First-principles data

Task: estimate the evGW@r²SCAN result for GaAl5P6 [P-4m2] (at 2 GPa).
Answer: calculated direct gap E_g,dir 2.466 eV